Simulation summary

- cubic NaMgIrH6 (space group F-43m), neutral antisite sodium on the magnesium sublattice (Na_{Mg}), 36-atom cell, from the pure elements: PET-OMat-S (machine-learned potential) ΔEf 0.47 eV
- SrNiCu2 (space group R3m), neutral Cu vacancy (site 1 of 2), 32-atom cell, from the pure elements: hybrid DFT (HSE06) (remark: doubtful: it includes the strain energy of another functional's geometry) ΔEf 1.19 eV
- tetragonal VRuIr6 (space group P4/mmm), neutral antisite iridium on the ruthenium sublattice (Ir_{Ru}), 32-atom cell, from the pure elements: r2SCAN-L (remark: doubtful: it includes the strain energy of another functional's geometry) ΔEf 0.17 eV
- SrIrSi (space group P4/nmm), neutral Si-on-Ir antisite, 24-atom cell, from the pure elements: BEEF-vdW ΔEf 2.39 eV
- CdZn5SSe5 (space group P3m1), neutral Se vacancy (site 2 of 5), 36-atom cell, from the pure elements: hybrid DFT (HSE06) (remark: doubtful: it includes the strain energy of another functional's geometry) ΔEf 3.83 eV
- ZrTiCu2Si4 (space group P4mm), neutral Si vacancy (next to 4 Si, 2 Ti and 2 Zr), 32-atom cell, from the pure elements: DFT (r2SCAN) ΔEf 2.08 eV
- rhombohedral Ge2Bi2STe4 (space group R3m), neutral tellurium vacancy defect (Vac_{Te}) (next to 3 Bi), 36-atom cell, from the pure elements: rVV10 ΔEf 1.33 eV
- Hf3AlC2 MAX phase (space group P63/mmc), neutral hafnium vacancy defect (Vac_{Hf}) (3-fold site), 36-atom cell, from the pure elements: r2SCAN+rVV10 (remark: doubtful: it includes the strain energy of another functional's geometry) ΔEf 5.78 eV
- orthorhombic HfCrAl4 (space group Pmma), neutral chromium vacancy defect (Vac_{Cr}), 24-atom cell, from the pure elements: DFT (r2SCAN) ΔEf -0.14 eV
- rhombohedral Cd7S3SeTe3 (space group R3m), neutral cadmium vacancy defect (Vac_{Cd}) (site 7 of 7), 42-atom cell, from the pure elements: DFT-PBEsol ΔEf 3.33 eV
- CuInCrS4 (space group Imma), neutral In vacancy, 28-atom cell, from the pure elements: hybrid DFT (HSE06) (remark: doubtful: it includes the strain energy of another functional's geometry) ΔEf 4.27 eV
- monoclinic ordered Ba0.25Ca0.75Al2 (space group Cm), neutral calcium self-interstitial (Ca_{i}), 36-atom cell, from the pure elements: optPBE-vdW (remark: doubtful: it includes the strain energy of another functional's geometry) ΔEf 3.70 eV
- monoclinic ordered Ga0.875Al0.125As (space group Cm), neutral arsenic vacancy defect (Vac_{As}) (site 8 of 8), 48-atom cell, from the pure elements: DFT-PBEsol ΔEf 3.14 eV
- AgCd3PS6 (space group Cc), neutral Cd interstitial, 44-atom cell, from the pure elements: r2SCAN+D4 ΔEf 0.99 eV
- Y6TaNbO14 (space group C2/m), neutral O vacancy (site 1 of 5), 44-atom cell, from the pure elements: hybrid DFT (HSE06) ΔEf 5.87 eV
- rhombohedral PuB2C (space group R-3m), neutral plutonium vacancy defect (Vac_{Pu}) (15-fold site), 24-atom cell, from the pure elements: DFT (LDA) (remark: doubtful: it includes the strain energy of another functional's geometry) ΔEf 4.96 eV
- tetragonal Sr2Pt4PdGa3 (space group P-4m2), neutral platinum vacancy defect (Vac_{Pt}) (site 1 of 3), 30-atom cell, from the pure elements: DFT-PBEsol ΔEf 1.92 eV
- rhombohedral Cd2Zn3SSe4 (space group R3m), neutral zinc vacancy defect (Vac_{Zn}) (site 1 of 3), 30-atom cell, from the pure elements: BEEF-vdW (remark: doubtful: it includes the strain energy of another functional's geometry) ΔEf 3.02 eV
- TiAl6 (space group C2/m), neutral Al vacancy (next to 10 Al and 2 Ti), 56-atom cell, Ti-rich: DFT (r2SCAN) ΔEf 1.26 eV
- tetragonal CaPtN (space group P42/mmc), neutral nitrogen self-interstitial (N_{i}), 24-atom cell, from the pure elements: OFR2 (remark: doubtful: it includes the strain energy of another functional's geometry) ΔEf 1.70 eV
- monoclinic Ti4TaRu3Cu2 (space group Cm), neutral antisite titanium on the ruthenium sublattice (Ti_{Ru}) (next to 3 Ta and 5 Ti), 30-atom cell, from the pure elements: MACE-MPA-0 (machine-learned potential) ΔEf 1.20 eV
- tetragonal YRh2As2 (space group P4/nmm), neutral yttrium vacancy defect (Vac_{Y}), 30-atom cell, from the pure elements: DFT (r2SCAN) ΔEf 4.04 eV
- CdHg3SeTe3 (space group Amm2), neutral Se vacancy, 32-atom cell, from the pure elements: DFT-PBEsol ΔEf 2.10 eV
- orthorhombic Ca2LaTaN4 (space group Pmn21), neutral antisite calcium on the tantalum sublattice (Ca_{Ta}), 32-atom cell, from the pure elements: hybrid DFT (HSE06) (remark: doubtful: it includes the strain energy of another functional's geometry) ΔEf 8.58 eV